First-principles data

Within r²SCAN, C_{Si}–Kᵢ in α-quartz silicon(IV) oxide in No. 154 (charge +1, C1 symmetry, local vibrational mode: the 2nd highest of 4, in a phonon gap) (remark: its lab check passed, but had no case like this; may depend on the cell's size and k-points) is found to have a change in harmonic wavenumber when the defect's carbon-12 atom is replaced by carbon-13 of -21.5 cm⁻¹.